Simulation summary

## Ba2TiNbO6 [P4/mmm]
SCAN results
atomic volume: 13 Å3/atom

## Li2AgCl3 [Immm], +2.4% biaxial strain in the (100) plane
MACE-MPA-0+D3(BJ) (machine-learned potential) results
atomic volume: 19 Å3/atom

## Hg3SiTe [Pmmm, No. 47]
MACE-MPA-0 (machine-learned potential) results
atomic volume: 27 Å3/atom

## PdCuNiSn [F-43m, No. 216], at 5 GPa
PBEsol results
atomic volume: 14 Å3/atom

## CoNiSi4 [P4/mmm, No. 123], +1% uniaxial strain along [001]
GFN1-xTB (tight binding) results
atomic volume: 14 Å3/atom

## TiTaSi4 [F222, No. 22]
LDA results
atomic volume: 14 Å3/atom

## Si2GeSn [P3m1], +2.4% biaxial strain in the (11-20) plane
PBEsol results
atomic volume: 24 Å3/atom

## Hf2Au3In3 [Amm2, No. 38]
PBEsol results
atomic volume: 19 Å3/atom